Simulation summary

r2SCAN meta-GGA predicts that an O atom (bonded to 1 In and 2 Ga; 2.72 Å from the defect) at an O vacancy holding two H (charge 0; as two H on metals; the missing O was bonded to 2 In and 1 Ga; nearest metals Ga at 1.7 Å, In at 2.2 Å, In at 2.2 Å, In at 3.6 Å and Ga at 3.7 Å) in amorphous InGaO_x (In/Ga = 1/1) (remark: such values missed their lab check; a learned potential made the glass) has a nuclear quadrupole coupling constant C_Q of ¹⁷O of 4.76 MHz and a ηQ of 0.60.

PBEsol on rescaled r2SCAN geometries gives a free-standing [10-10] nanowire (d = 0.58 nm) of TaSi2 (space group P6222, No. 180) (15 atoms per repeat, as Ta5Si10) (remark: not checked against measurements; partly reconstructed from the ideal cut) an energy per atom relative to the bulk crystal at 0 K of 1.437 eV/atom and a surface excess energy based on nominal area at 0 K of 2.31 J/m2.

r2SCAN+rVV10 predicts that the band of the skeletal bend at N bonded to two C and Mo (mixed with the skeletal bend at Mo bonded to three N and O; torsion of CH3 bonded to N; one mode per cell) at the reacting site after the step O-H* + Mo(NMe2)4 → O-Mo(NMe2)3* + HNMe2 on α-cristobalite SiO2(101) with 4.9 single silanols per nm² (1.6 nm² cell) (remark: such values missed their lab check in r2SCAN+rVV10; the product may have lower forms; less sure, as it couples to atoms that were held) has a wave number (harmonic) of 304 cm^-1 and a ν̃_harm with H replaced by ²H of 263 cm^-1.

HSE06 ΔSCF on r2SCAN geometries predicts that Al on Si's site next to Ti on Si's site in 4H-SiC (space group P63mc) (4H polytype, charge -1, on the Si site with 4 C at 1.89 to 1.90 Å and the Si site with 4 C at 1.88 to 1.89 Å, atom: Ti with 4 C at 1.97 to 2.02 Å, part of the defect) (remark: such values missed their lab check, which had only other elements) has a Ti 2p binding energy minus that of titanium substituting for silicon in charge state 0 of -0.53 eV.

r2SCAN+rVV10 gives Fe_3 on clean AlN(10-10) (unreacted with the surface) (remark: this method missed its lab check; the heaped form may be barely stable, or a saddle) a heaped or upright minus flat-lying energy difference of 1.15 eV.

ωB97M-V/SMD//B3LYP-D4 predicts that the SiH2(SiH2)5 + HF2⁻ reaction in water (Si-Si cleavage at SiH2-SiH2, ring cluster model of a-Si) (3 further explicit waters, etchant at 1 mol/L, associative path) (remark: this method missed its lab check) has a Gibbs free energy of activation ΔG‡ at 25 °C for the greatest climb from the reactants or any previously reached minimum of 101.8 kJ mol⁻¹, a log10 of the Eyring rate constant per bond (s⁻¹) at 25 °C and 1 M etchant of -5.0 and a log_10 of the per-bond second-order Eyring rate constant (M⁻¹ s⁻¹) at 25 °C in the dilute limit of -5.0.

rev-vdW-DF2//r2SCAN+rVV10 gives the etch step (*Ge)(*GeH)2GeH + Br(g) → (*Ge)(*GeH)2Ge• + HBr(g) (Br• taking H) on slab of Ge(110) whose top-layer atoms are each capped with one H (1.36 nm² cell) (remark: r2SCAN+rVV10 missed its lab check on barriers; a barrierless path may exist; a higher saddle may lie on the way; a lower path may exist; other bonds change too; semilocal DFT tends to lower or remove radicals' barriers; the etchant has already bound at the start; the saddle covers only a later part of the step; the saddle may be that of another motion; without the halogen atom's spin-orbit coupling) a saddle-point energy relative to the separated-reactant asymptote of -0.97 eV.

r2SCAN meta-GGA gives a Ga atom (bonded to 5 O; to 6 O without the defect; 2.31 Å from the defect) at an O vacancy holding two H (charge 0; as two H on metals; the missing O was bonded to 1 In, 1 Ga and 2 Zn; nearest metals Zn at 1.9 Å, Zn at 2.0 Å, In at 2.2 Å, Ga at 2.3 Å and Ga at 3.6 Å) in a-InGaZnO (In:Ga:Zn = 1:4:1) (remark: not checked against measurements; a learned potential made the glass; includes a lasting rearrangement of the glass; with the core hole its sign may differ) an initial-state contribution to the Ga 1s binding energy shift from the average over Ga atoms in the defect-free film of 0.54 eV and an initial-state chemical shift of the Ga 1s XPS binding energy from the same atom's defect-free value of 0.20 eV.

r2SCAN-D4/SMD//B3LYP-D4 gives the aqueous cleavage of the Si-O bond of Si(CH=CH2)(CH3)2-OSiH3 (a cluster model of a silylated oxide or low-k film) by HF2⁻ (3 further explicit waters, etchant at 1 mol/L, an alternative to the lowest path found, direct path with no adduct) (remark: this method missed its lab check) a Gibbs free energy of activation ΔG‡ at 25 °C for the greatest climb from the reactants or any previously reached minimum of 82.7 kJ mol⁻¹.

PBE0-D3(BJ)//ωB97X-D3(BJ) predicts that the gas-phase protolysis Cu(P(CH3)3)(acac) + HI → Cu(P(CH3)3)I + Hacac (Hacac: acetylacetone (enol), acac: acetylacetonate) (remark: the same calculation in ωB97M-V missed its lab check on transition metals' reaction enthalpies) has a ΔH of reaction at 298 K of -84.1 kJ mol⁻¹.

HSE06 hybrid DFT gives a Sc_Hf center in HfO2 (space group Pca21, No. 29) (charge 0, spin 1/2, about C1 symmetry, nucleus: Hf with 7 O at 2.03 to 2.24 Å, 2.24 Å from the atom with the most spin) (remark: a lower, rearranged state exists; the electron may be partly the host's own; the isotropic part lacks core polarization) a ¹⁷⁷Hf HFC principal value Aii (lowest in magnitude) of -14.8 MHz, a ¹⁷⁷Hf principal hyperfine coupling constant (middle by magnitude) of -15.6 MHz and a hafnium-177 hyperfine interaction tensor eigenvalue farthest from zero of -15.9 MHz.

r2SCAN with HSE06 band edges + a polaron self-interaction correction predicts that a Zr_Al center in ordered In0.5Al0.5P (space group P-4m2, No. 115) (remark: this method missed its lab check on levels) has a ZPL for capture of a valence-band hole (initial charge state 0) of 1.45 eV, a lattice relaxation energy for hole capture by the 0 charge state of 0.13 eV and a full width at half maximum of the emission band at 300 K for hole capture at charge 0 of 0.19 eV.

r2SCAN on HSE06 geometries gives a B_N center in BN (space group F-43m, No. 216) (charge -1, spin 1/2, about C3v symmetry, nucleus: B with 3 N at 1.57 to 1.59 Å and 1 B at 1.60 Å, 1.6 Å from the atom with the most spin, mean of 3 alike) (remark: in a test radical the isotropic part was over 25% off the all-electron value) an isotropic ¹¹B hyperfine coupling constant of 3.86 MHz and an axial part b of the boron-11 hyperfine tensor (where A∥ = a + 2b) of 3.96 MHz.

r2SCAN+rVV10 predicts that monoclinic (P21/c) ZrO2 with Zn on 6.25% of the cation sites and W on 6.25% of the cation sites (stress-free, one quasi-random Zr28Zn2W2O64 cell) has an effective CN of Zn of 4.8, an average first-shell bond length of Zn of 2.071 Å, an effective CN of Zr of 6.6, an average first-shell bond length of Zr of 2.137 Å, an effective CN of W of 6.3 and an average first-shell bond length of W of 1.966 Å.

r2SCAN+rVV10 predicts that MoF6 adsorbed on bare Ni(111) (coverage 1.20 per nm², intact) has a Bader charge on the adsorbate (net, positive for electron loss) of -0.99 e, a Δφ upon adsorption of 0.96 eV and an absolute value of the Hirshfeld magnetic moment on the adsorbate of 1.11 μB.

r2SCAN+rVV10 gives the reaction Si-N + H2 → Si-H + H-N of one molecule with one Si-N bond in amorphous Si46N32C26H28 (SiCN:H, [H] = 21 at.%) (at one 1.81 Å bond picked as typical, with the attacked Si bonded to 3 N and 1 C, and the leaving N to 3 Si at angles of 113° and 121° to the bond, in the product) (remark: the glass is a bond-switching model; other bonds change too) an interatomic distance from the attacked Si center to the leaving-group N of 2.70 Å, a d(Si–H) between the attacked atom and the attacking atom from the molecule of 1.46 Å, a r(attacking H···transferred H) of 1.88 Å and a r(leaving N···transferred H) of 1.02 Å.

LAK on r2SCAN geometries gives AlAs (F-43m) with Be on 3.12% of the Al sites (6.8×10²⁰ cm⁻³) (periodic array of neutral dopants, at the undoped r2SCAN lattice, no spin-orbit coupling) (remark: the same calculation in HSE06 missed its lab check) a calculated band-gap change ΔEg for jellium hole doping of the pure host to the same carrier concentration of 0.021 eV, an optical effective mass of the undoped host with the same number of holes in a jellium background of 0.571 mₑ and a bare plasma frequency ωp of the pristine host at equal hole density in a uniform neutralising background of 1.28 eV.

r2SCAN+rVV10 predicts that one triplet O2 molecule in amorphous ZrSiO4 (at one cell's lowest site, centred 2.66 Å from the nearest atom of the undisturbed glass, closest contact O to O 2.78 Å, at rest) (remark: a learned potential made the glass; bonds of the glass change; the search can miss sites where the gas takes an electron or reacts) has a harmonic vibrational frequency of the guest's highest mode with the glass atoms frozen of 1620 cm^-1, an ω_harm of the guest (2nd highest mode, fixed host) of 150 cm^-1, a 3rd highest harmonic frequency from the guest-only partial Hessian of 130 cm^-1, a guest harm. vib. freq. (4th highest, glass fixed) of 110 cm^-1, a guest harm. vib. freq. (5th highest, glass fixed) of 90 cm^-1 and a guest harm. vib. freq. (6th highest, glass fixed) of 70 cm^-1.

r2SCAN meta-GGA predicts that an O atom (bonded to 2 Ga and 1 Zn at 1.83 to 1.98 Å) in amorphous Ga-Zn oxide (Ga:Zn = 1:1) (defect-free, quenched sample 5) (remark: such values missed their lab check; a learned potential made the glass) has a nuclear quadrupole coupling constant C_Q of ¹⁷O of 5.32 MHz and a ηQ of 0.42.

RPBE gives ZrAl3 (space group I4/mmm, No. 139) (D023 structure, in shear on (010) along [100], other stresses relaxed) a true shear stress τ at γ = 1.4% of 1.36 GPa, a true shear stress τ at γ = 3.5% of 3.38 GPa, a true shear stress τ at γ = 7% of 6.60 GPa, a true shear stress τ at γ = 10.5% of 9.42 GPa, a true shear stress τ at γ = 14% of 11.8 GPa and a true shear stress τ at γ = 17.5% of 13.5 GPa.

r2SCAN on r2SCAN+rVV10 geometries predicts that the reaction Si-CH3 + HBr → Si-Br + CH4 of one molecule with one Si-CH3 bond in organosilicate glass (SiCOH) with one methyl group to three Si (modelled as Si30C10O55H30) (at one 1.83 Å bond picked as typical, with the attacked Si bonded to 3 O and 1 C, and the leaving C to 3 H and 1 Si at angles of 109°, 111° and 112° to the bond) (remark: not checked against measurements; the glass is a bond-switching model) has a pre-reactive complex energy relative to the separated reactants (free molecule and empty glass) of 0.03 eV.

harmonic transition-state theory on r2SCAN+rVV10//rev-vdW-DF2 gives the reaction MoHCp(CO)3* → MoH(CO)3* + (Cp)* on Mo(110) precovered with 9.1 NH per nm² (1.75 nm² cell) (remark: the same calculation in rev-vdW-DF2 missed its lab check on clean surfaces' barriers; the layer has a lower arrangement that the search missed; the barrier may be far too high, as the path may not begin at the reactant's lowest pose; only an estimate, as no saddle converged; may be too fast, as any rise to the separated fragments isn't counted) a log10 of the reactive uptake coefficient at 300 °C, excluding site blocking by the layer of 0.0.

PBE0-D3(BJ)/SMD//B3LYP-D4 with no outer waters gives the aqueous-phase reaction [Cu(H2O)6]²⁺ + C10H8N2 → [Cu(C10H8N2)(H2O)4]²⁺ + 2 H2O (ligand, in any protonation state: 2,2′-bipyridine) (remark: the same calculation in ωB97M-V/SMD missed its lab check; the method's mean absolute error on like measurements is 10.0 log units) a lg K for complex formation at 25 °C of 17.6.

HSE06 on r2SCAN+rVV10 geometries predicts that Mg/Ge co-substituted wurtzite GaN with cation-site fractions of 8.33% Mg and 8.33% Ge (stress-free, one quasi-random Ga40Mg4Ge4N48 cell, lowest unconstrained path found for polarization reversal in 48 formula units) (remark: not checked against measurements) has an energy barrier for polarization reversal of 101.9 meV per formula unit.

optB86b-vdW on r2SCAN geometries gives Sb hopping between interstitial positions in V2AlC (space group P63/mmc, No. 194) (remark: not checked against measurements) a migration energy in the (001) plane of 1.52 eV, an upper bound on the 3D migration barrier of 7.43 eV, a highest saddle-point energy along the Sb diffusion path relative to bulk Sb of 5.62 eV, an energy cost of the true interstitial over the most stable form, where it replaces a host atom on its site of 1.49 eV and an interstitial migration energy Em along a path that never takes a substitutional site of 5.36 eV.

RPBE//rev-vdW-DF2 predicts that the elementary step AlHI* + * → AlI* + H* on NiAl(100) with Al termination (remark: this method puts whole depositions too far uphill) has a surface reaction energy ΔE, each adsorbate in its own cell of -0.38 eV.

HISS predicts that Al on Si's site next to B on Si's site in diamond cubic Si (space group Fd-3m) (net spin 0 μB at charge 0 and 1 μB at charge -1) (remark: from an extrapolated curve; such values missed their lab check) has a Franck–Condon relaxation energy in charge state 0 after a vertical transition from charge state -1 of 0.24 eV and a Huang-Rhys parameter for charge state 0, from the relaxed geometry of charge state -1 of 13.

harmonic transition-state theory on optB88-vdW//rev-vdW-DF2 gives the reaction SiH3Cl* → SiH3* + Cl* on Si-terminated CoSi2(111) precovered with 1.3 iPr-amd per nm² (1.49 nm² cell, iPr-amd: N,N'-diisopropylacetamidinate) (remark: the same calculation in rev-vdW-DF2 missed its lab check on clean surfaces' barriers) a log10(kf/s⁻¹) at 200 °C of 2.6, a log10(kf/s⁻¹) at 300 °C of 4.3, a log10(kf/s⁻¹) at 400 °C of 5.4, a log10 of the reverse rate coefficient in s⁻¹ per surface site at 300 °C, for unit coverages of the reacting species of -0.2 and a log10 of the reactive uptake coefficient at 300 °C, excluding site blocking by the layer of -7.3.

ωB97X-D3(BJ) predicts that gaseous Ru(PF3)5⁺ (doublet, cation of: pentakis(trifluorophosphine)ruthenium) has a ZPE of 1.546 eV.

ωB97X-D3(BJ) predicts that the transition state of the gas-phase ligand exchange Cu(P(CH3)3)(acac) + Zn(C2H5)2 → Cu(P(CH3)3)(C2H5) + Zn(C2H5)(acac) (singlet path; acac: acetylacetonate) has an absolute value of the imaginary frequency of 33 cm^-1 and a sum of Hirshfeld atomic charges Σq over the fragment from reactant 1 of 0.27 e.

transition-state theory on RPBE//r2SCAN+rVV10 gives the reaction Sb (adatom) + P (top layer) → Sb (top layer) + P (adatom) (an adatom's exchange into the top layer) on clean (110)-oriented InP surface (1.47 nm² cell) (remark: not checked against measurements) a log10 of the rate coefficient for crossing the barrier, in s⁻¹, at 400 °C of 5.9, a log10 of the rate coefficient for crossing the barrier, in s⁻¹, at 550 °C of 7.2 and a log10 of the rate coefficient for crossing the barrier, in s⁻¹, at 700 °C of 8.1.

r2SCAN meta-GGA gives O trapped at a vacancy of Hf in HfB2 (space group P6/mmm) (remark: not checked against measurements) a log₁₀ cv for 50% O trapping at 100 °C (cv in vacancies per host atom) of -25.1, a log₁₀ cv for 50% O trapping at 400 °C (cv in vacancies per host atom) of -14.5 and a log₁₀ cv for 50% O trapping at 800 °C (cv in vacancies per host atom) of -9.6.